Calculated properties

formula	theory	result
Σ7(123) tungsten bicrystal interface with hydrogen incorporated interstitially at site 1	LDA (VASP, on a learned potential's structure)	segregation energy normalized by the number of defects -1.01 eV
a (10-13) grain boundary in Ru with C in hole 2 and S for its tight atom	PET-MAD (a learned potential)	segregation energy normalized by the number of defects -0.0685 eV; GB excess volume 0.916 Å
a Σ11(113) grain boundary in Cu with S for its roomy atom, in a 4-fold cell	PET-MAD (a learned potential)	segregation energy normalized by the number of defects -0.201 eV; GB excess volume 0.477 Å
a Σ5(210) grain boundary in Rh with S in hole 1 and Si for its tight atom	r2SCAN (our DFT code, on a learned potential's structure, coarse mesh)	segregation energy normalized by the number of defects -1.17 eV; grain boundary energy (GBE) -0.856 J/m²
Cu Σ5(310) GB with interstitial C (site 1) and substitutional S (large-volume site)	PET-MAD (a learned potential)	segregation energy normalized by the number of defects -0.382 eV; grain boundary energy (GBE) 0.34 J/m²; GB excess volume 1.44 Å
a Σ3(111) grain boundary in W, second form, with S for its roomy atom	r²SCAN	segregation energy normalized by the number of defects -2.53 eV; grain boundary energy (GBE) 1.89 J/m²; GB excess volume 0.897 Å; RA product 1.585 fΩ m²
a Σ17(530) grain boundary in Cu with C in hole 1	r²SCAN	segregation energy normalized by the number of defects -0.596 eV; grain boundary energy (GBE) 0.685 J/m²; GB excess volume 0.377 Å; RA product 0.3738 fΩ m²
Σ5(310) grain boundary of Cu doped interstitially with P at site 1	r²SCAN	segregation energy normalized by the number of defects -0.457 eV; GB excess volume 0.756 Å
B-decorated Σ3(111) GB in Ir (interstitial position 1)	PET-MAD (a learned potential, grain ang: 19, relaxed ang: 15)	segregation energy normalized by the number of defects -0.673 eV; grain boundary energy (GBE) -1.63 J/m²; GB excess volume 1.05 Å
Ru (10$\bar{1}$1) grain boundary with C at interstitial site 1 and substitutional O at the tight site	PET-MAD (a learned potential)	segregation energy normalized by the number of defects -0.627 eV; grain boundary energy (GBE) -1.12 J/m²; GB excess volume 1.11 Å
Si-decorated Σ3(111) GB in Cu (interstitial position 1)	r2SCAN (our DFT code, relaxing)	segregation energy normalized by the number of defects 0.654 eV; grain boundary energy (GBE) 1.91 J/m²; GB excess volume 1.99 Å; RA product 0.2689 fΩ m²
Σ5(310) Mo grain boundary with O at interstitial sites 1 and 2	PET-MAD (a learned potential)	segregation energy normalized by the number of defects -2.47 eV; GB excess volume 1.09 Å